formula & symmetry & case & functional & remark & result \\
\hline
B1 SrS & - & substitutional nitrogen impurity at the sulfur site (NS), growth conditions most conducive to defect formation & r2SCAN+rVV10 with HSE06 band edges & - & formation energy E$_{f}$ of the defect with charge +3 for a Fermi level at the top of the valence band -0.19 eV \\
cubic Ca$_{6}$HfO$_{8}$ & Fm$\bar{3}$m & substitutional nitrogen impurity at the oxygen site (NO), 24e position (0.22, 0, 0), grown under conditions most conducive to this defect & r2SCAN with HSE06 band edges & - & formation energy E$_{f}$ of the defect with charge +2 for a Fermi level at the top of the valence band 0.24 eV; formation energy E$_{f}$ of the defect with charge +1 for a Fermi level at the top of the valence band 1.06 eV \\
orthorhombic ZrO$_{2}$ & Pca2$_{1}$ & manganese at an interstitial site (Mn$_\text{i}$), growth conditions most conducive to defect formation & r2SCAN with HSE06 band edges & - & formation energy E$_{f}$ of the defect with charge +3 for a Fermi level at the top of the valence band -5.82 eV; formation energy E$_{f}$ of the defect with charge +2 for a Fermi level at the top of the valence band -3.20 eV; formation energy E$_{f}$ of the defect with charge +1 for a Fermi level at the top of the valence band 0.15 eV; formation energy E$_{f}$ of the defect with charge 0 for a Fermi level at the top of the valence band 4.21 eV; formation energy E$_{f}$ of the defect with charge -1 for a Fermi level at the top of the valence band 8.43 eV; formation energy E$_{f}$ of the defect with charge -2 for a Fermi level at the top of the valence band 13.42 eV \\
triclinic Ba$_{3}$(VO)$_{2}$(PO$_{4}$)$_{4}$ & P$\bar{1}$ & substitutional manganese impurity at the vanadium site (Mn$_\text{V}$), chemical potentials set by the host's decomposition products & r2SCAN with HSE06 band edges & further charges may be stable & formation energy E$_{f}$ of the defect with charge +2 for a Fermi level at the top of the valence band 1.25 eV; formation energy E$_{f}$ of the defect with charge 0 for a Fermi level at the top of the valence band 1.64 eV; formation energy E$_{f}$ of the defect with charge -1 for a Fermi level at the top of the valence band 3.51 eV \\
MgBe2Te3 & Cc & interstitial Be, in the growth that favours it most & r2SCAN+rVV10 with HSE06 band edges & - & formation energy E$_{f}$ of the defect with charge +2 for a Fermi level at the top of the valence band 0.27 eV; formation energy E$_{f}$ of the defect with charge +1 for a Fermi level at the top of the valence band 1.67 eV \\
HoTaO4 & C2/c & Co on Ta's site, in the growth that favours it most & r2SCAN with HSE06 band edges & - & formation energy E$_{f}$ of the defect with charge +2 for a Fermi level at the top of the valence band 0.52 eV \\
Ruddlesden-Popper Ba$_{2}$SnO$_{4}$ & - & substitutional lanthanum impurity at the barium site (LaBa), growth conditions most conducive to defect formation & r2SCAN with HSE06 band edges & further charges may be stable & formation energy E$_{f}$ of the defect with charge +1 for a Fermi level at the top of the valence band -2.48 eV \\
orthorhombic La$_{3}$BO$_{3}$N$_{2}$ & Pnma & oxygen antisite on the nitrogen site (ON), 4c site (0.23, 0.25, 0.53), most favorable growth conditions for this defect & r2SCAN with HSE06 band edges & further charges may be stable & formation energy E$_{f}$ of the defect with charge +1 for a Fermi level at the top of the valence band -1.85 eV; formation energy E$_{f}$ of the defect with charge 0 for a Fermi level at the top of the valence band 0.28 eV \\